Computed values

[r2SCAN] EuSe2O5 [P-1]: net spin moment = 0.00 μ_B/atom
[r2SCAN] Mg8PtZn2 [C2/m]: V/N = 19.3 Å^3/atom
[r2SCAN] Ni2Cu2Zn [C2/m]: ε″ (interband, 0.5 eV) = 44, ε″ (interband, 0.75 eV) = 31, ε″ (interband, 1 eV) = 26, ε″ (interband, 1.25 eV) = 23, ε″ (interband, 1.5 eV) = 23, ε″ (interband, 2 eV) = 17
[r2SCAN+rVV10] Na2Bi2PaSe6 [C2/m]: electric field gradient Vzz at Na = 0.195 ×10²¹ V/m², asymmetry parameter of the electric field gradient at Na = 0.03, abs(CQ) for Na = 0.490 MHz, highest pure quadrupole resonance frequency of sodium = 0.245 MHz, electric field gradient Vzz at Bi = 8.00 ×10²¹ V/m², asymmetry parameter of the electric field gradient at Bi = 0.60